{"formula": "FeRhCu2 (100)", "sg": "#119", "case": "7.3 Å film", "xc": "DFT (r2SCAN)", "mean distance to the nearest neighbour [Å]": 2.529, "distance between the film's outermost nuclei [Å]": 5.623, "shortest distance between two atoms [Å]": 2.500}
{"formula": "AgZnGaTe3 (010)", "sg": "#8", "case": "8.7 Å film", "xc": "hybrid DFT (HSE06)", "mean distance to the nearest neighbour [Å]": 2.618, "distance between the film's outermost nuclei [Å]": 7.290, "shortest distance between two atoms [Å]": 2.546}
{"formula": "Sc5SbSe5", "sg": "C2/m", "case": "(100) surface, 11.5 Å film", "xc": "DFT (r2SCAN)", "mean distance to the nearest neighbour [Å]": 2.643, "distance between the film's outermost nuclei [Å]": 10.14, "shortest distance between two atoms [Å]": 2.556}
{"formula": "Pd3Au3Ag", "sg": "P63/m", "case": "(10-10) surface, 12.9 Å film", "xc": "DFT (r2SCAN)", "mean distance to the nearest neighbour [Å]": 2.754, "distance between the film's outermost nuclei [Å]": 11.99, "shortest distance between two atoms [Å]": 2.701}
{"formula": "Al3As2Sb", "sg": "P63mc", "case": "(10-10) surface, 10.7 Å film", "xc": "hybrid DFT (HSE06)", "mean distance to the nearest neighbour [Å]": 2.473, "distance between the film's outermost nuclei [Å]": 9.297, "shortest distance between two atoms [Å]": 2.352}
{"formula": "Au9Sn (010)", "sg": "#12", "case": "8.3 Å film", "xc": "DFT (r2SCAN)", "mean distance to the nearest neighbour [Å]": 2.870, "distance between the film's outermost nuclei [Å]": 6.814, "shortest distance between two atoms [Å]": 2.847}
{"formula": "V5MnRu4", "sg": "P4/mmm", "case": "(110) surface, 8.3 Å film", "xc": "DFT (r2SCAN)", "mean distance to the nearest neighbour [Å]": 2.451, "distance between the film's outermost nuclei [Å]": 6.509, "shortest distance between two atoms [Å]": 2.262}
{"formula": "Cu2FeAlO4", "sg": "P-3m1", "case": "(10-10) surface, 7.3 Å film", "xc": "DFT (r2SCAN)", "mean distance to the nearest neighbour [Å]": 1.850, "distance between the film's outermost nuclei [Å]": 6.901, "shortest distance between two atoms [Å]": 1.807}
{"formula": "Te", "sg": "P3121", "case": "(0001) surface, 6.0 Å film", "xc": "DFT (r2SCAN)", "mean distance to the nearest neighbour [Å]": 3.115, "distance between the film's outermost nuclei [Å]": 3.252, "shortest distance between two atoms [Å]": 3.115}
{"formula": "FeCo5Ni2 (100)", "sg": "#139", "case": "8.7 Å film", "xc": "DFT (r2SCAN)", "mean distance to the nearest neighbour [Å]": 2.435, "distance between the film's outermost nuclei [Å]": 7.008, "shortest distance between two atoms [Å]": 2.409}
{"formula": "InAlSb2 (100)", "sg": "#115", "case": "15.7 Å film", "xc": "hybrid DFT (HSE06)", "mean distance to the nearest neighbour [Å]": 2.725, "distance between the film's outermost nuclei [Å]": 14.27, "shortest distance between two atoms [Å]": 2.632}
{"formula": "Mg2ZrRh (100)", "sg": "#139", "case": "4.3 Å film", "xc": "DFT (r2SCAN)", "mean distance to the nearest neighbour [Å]": 2.691, "distance between the film's outermost nuclei [Å]": 2.850, "shortest distance between two atoms [Å]": 2.504}